Al₈Mo₃ (C2/m), 0.2 at% Mo above stoichiometry, axes chosen so that β = 101°
functional: PBEsol + transition-state theory with r²SCAN vibrations
remark: the same calculation in r2SCAN missed its lab check on diffusion in compounds; a lower path may exist
activation energy for net-transport (non-tracer) diffusion of Mo along the c axis at 300 °C: 2.84 eV
log10 of the mass-transport (non-tracer) diffusion coefficient of Mo along the c axis in cm²/s at 100 °C: -43.0
log10 of the mass-transport (non-tracer) diffusion coefficient of Mo along the c axis in cm²/s at 300 °C: -29.6
log10 of the mass-transport (non-tracer) diffusion coefficient of Mo along the c axis in cm²/s at 400 °C: -25.9

Mo5Si3 (I4/mcm), stoichiometric crystal
functional: PBEsol + transition-state theory with r²SCAN vibrations
remark: the same calculation in r2SCAN missed its lab check on diffusion in compounds; a lower path may exist
activation energy for net-transport (non-tracer) diffusion of Mo along the c axis at 300 °C: 3.21 eV
log10 of the mass-transport (non-tracer) diffusion coefficient of Mo along the c axis in cm²/s at 100 °C: -44.9
log10 of the mass-transport (non-tracer) diffusion coefficient of Mo along the c axis in cm²/s at 300 °C: -29.7
log10 of the mass-transport (non-tracer) diffusion coefficient of Mo along the c axis in cm²/s at 400 °C: -25.5